Simulation summary

SrC4O4·3H2O (space group P-1) by r2SCAN+rVV10 → mean Bader basin volume (Sr) 16.9 Å³, mean Bader basin volume (H) 1.8 Å³, mean Bader basin volume (C) 7.1 Å³, mean Bader basin volume (O) 17.0 Å³
Y2ZnAs (space group Amm2) by DFT (r2SCAN) → mean Bader basin volume (Y) 17.6 Å³, mean Bader basin volume (Zn) 25.7 Å³, mean Bader basin volume (As) 30.1 Å³
RhPt3Ge4 (space group Pm) by DFT (r2SCAN) → mean Bader basin volume (Rh) 16.4 Å³, mean Bader basin volume (Pt) 19.1 Å³, mean Bader basin volume (Ge) 13.6 Å³
HfZr2Zn6 (space group P6/mmm) by DFT (r2SCAN) → mean Bader basin volume (Hf) 15.8 Å³, mean Bader basin volume (Zr) 15.7 Å³, mean Bader basin volume (Zn) 17.4 Å³
Ca6Pd5Pt (space group Cmmm) by DFT (r2SCAN) → mean Bader basin volume (Ca) 13.3 Å³, mean Bader basin volume (Pd) 29.0 Å³, mean Bader basin volume (Pt) 31.8 Å³
Ba2Ca3Au4 (space group P21/c) by DFT (r2SCAN) → mean Bader basin volume (Ba) 29.4 Å³, mean Bader basin volume (Ca) 15.6 Å³, mean Bader basin volume (Au) 40.1 Å³
Sc3CSb (space group Pm-3m) by DFT (r2SCAN) → mean Bader basin volume (Sc) 11.7 Å³, mean Bader basin volume (C) 17.6 Å³, mean Bader basin volume (Sb) 39.4 Å³
Sc2Rh (space group I4/mcm) by DFT (r2SCAN) → mean Bader basin volume (Sc) 14.4 Å³, mean Bader basin volume (Rh) 31.1 Å³
Ba6Y3Cu9O20 (space group Pmmm) by DFT (r2SCAN) → mean Bader basin volume (Ba) 22.4 Å³, mean Bader basin volume (Y) 11.8 Å³, mean Bader basin volume (Cu) 11.5 Å³, mean Bader basin volume (O) 12.4 Å³
ScPd6Si4 (space group P-6m2) by DFT (r2SCAN) → mean Bader basin volume (Sc) 11.5 Å³, mean Bader basin volume (Pd) 17.1 Å³, mean Bader basin volume (Si) 12.5 Å³
MnPt6Ge (space group P4/mmm) by DFT (r2SCAN) → mean Bader basin volume (Mn) 9.6 Å³, mean Bader basin volume (Pt) 16.5 Å³, mean Bader basin volume (Ge) 12.0 Å³
WMo2 (space group Cmcm) by DFT (r2SCAN) → mean Bader basin volume (W) 16.6 Å³, mean Bader basin volume (Mo) 15.3 Å³
NbNi9Sb2 (space group P4/mmm) by DFT (r2SCAN) → mean Bader basin volume (Nb) 12.2 Å³, mean Bader basin volume (Ni) 11.6 Å³, mean Bader basin volume (Sb) 16.6 Å³
Zr3TiN (space group C2/m) by DFT (r2SCAN) → mean Bader basin volume (Zr) 21.2 Å³, mean Bader basin volume (Ti) 16.9 Å³, mean Bader basin volume (N) 11.8 Å³
Pd8AuIn2 (space group C2/m) by DFT (r2SCAN) → mean Bader basin volume (Pd) 16.1 Å³, mean Bader basin volume (Au) 17.8 Å³, mean Bader basin volume (In) 14.6 Å³
Pt2As (space group C2/m) by DFT (r2SCAN) → mean Bader basin volume (Pt) 18.5 Å³, mean Bader basin volume (As) 14.7 Å³